Compound	Symmetry	System	Theory	Remark	E_surf [J/m2]	measured
fcc Ag(001) surface	-	12.2 Å slab	DFT-PBEsol	-	1.10	Ag (Fm-3m): mean surface energy = 1.14 J/m²
C40 CrSi₂(0001) surface	-	4.2 Å slab	DFT-PBE	doubtful	1.95	-
rock-salt TiN(001) surface	-	10.6 Å slab	PET-OMat-S (machine-learned potential)	-	1.13	-
V₂CoSe₄(010) surface	C2/m	6.7 Å slab	SevenNet-l3i5 (machine-learned potential)	-	0.55	-
MgBe₂Pb₂S₅(100) surface	C2/m	19.3 Å slab	DFT-r2SCAN	doubtful: it includes the strain energy of another functional's geometry	0.14	-
Pb5S4Se	I4/mmm	(100) surface, 6.3 Å film	DFT (LDA)	-	0.70	-
AlGaAs₂(010) surface	Cm	10.0 Å slab	MACE-MPA-0 (machine-learned potential)	-	0.56	-
Mg5S4Te	I-4m2	(100) surface, 4.1 Å film	SevenNet-l3i5+D3(BJ) (machine-learned potential)	-	0.56	-
θ-Al₂O₃(001) surface	-	16.5 Å slab	PBEsol+D3	doubtful: it includes the strain energy of another functional's geometry	2.23	Al2O3 (phase not stated): mean surface energy = 0.9 J/m²
hexagonal GaN(101̄0) surface	-	5.5 Å slab	DFT-PBEsol	-	1.62	-
B2 AlCo(110) surface	Pm3̄m	6.0 Å slab	DFT-PBEsol	-	2.45	-
ZnCdSeTe(112̄0) surface	P3m1	6.5 Å slab	PBE+D3(BJ)	doubtful: it includes the strain energy of another functional's geometry	0.41	-
Ta₂O₅(010) surface	Pmmn	13.1 Å slab	SevenNet-l3i5 (machine-learned potential)	-	0.67	-
CdMgSSe(112̄0) surface	P3m1	4.2 Å slab	DFT-PBEsol	-	0.38	-
beta-Si3N4	P63/m	(0001) surface, 7.3 Å film	DFT-PBEsol	doubtful: it includes the strain energy of another functional's geometry	2.87	Si3N4 (phase not stated): mean surface energy = 1.8 J/m² (clean powder surface)
Sn₃C₂Ge(112̄0) surface	P3m1	5.7 Å slab	DFT-PBE	-	0.35	-
tetragonal LaOCl	P4/nmm	(100) surface, 6.1 Å film	DFT-PBEsol	-	0.80	-
rock-salt MgO(001) surface	-	10.5 Å slab	DFT-PBE	-	0.95	surface energy = 1.2 J/m² ((001) face, extrapolated to 0 K)
HfRh3	Pm-3m	(111) surface, 6.7 Å film	DFT-r2SCAN	-	2.36	-
WPt3	I4/mmm	(100) surface, 7.8 Å film	EAM (force field)	-	2.17	-
Hg₂K(110) surface	Imma	4.3 Å slab	DFT (LDA)	doubtful: it includes the strain energy of another functional's geometry	0.44	-
Ge₃C(112̄0) surface	P3m1	8.9 Å slab	PET-MAD-S 1.6 (machine-learned potential)	-	0.65	-
SrCaTi2O6	I-42m	(100) surface, 5.4 Å film	DFT-PBE	doubtful: it includes the strain energy of another functional's geometry	0.87	-
B2 WTa(110) surface	-	4.6 Å slab	EAM (force field)	-	2.18	-
ZnYAsO(100) surface	P4/nmm	7.9 Å slab	MACE-MPA-0 (machine-learned potential)	-	0.87	-
PbMgCSe(112̄0) surface	R3m	3.9 Å slab	PET-OMat-S (machine-learned potential)	-	0.37	-
TiMo	Cmmm	(010) surface, 6.9 Å film	WC	doubtful: it includes the strain energy of another functional's geometry	2.41	-
AlAuMn₂(110) surface	Pmmm	9.0 Å slab	PET-OMat-S (machine-learned potential)	-	1.23	-
AlSb	F-43m	(110) surface, 17.4 Å film	DFT-PBEsol	-	0.64	-
Al5PAs4	R3m	(11-20) surface, 4.0 Å film	PET-MAD-S 1.6 (machine-learned potential)	-	0.69	-
AlGa₂In₂Sb₅(112̄0) surface	R3m	6.8 Å slab	DFT-r2SCAN	-	0.51	-
AlSc₂N₃(001) surface	I4/mmm	6.5 Å slab	SevenNet-l3i5 (machine-learned potential)	-	0.78	-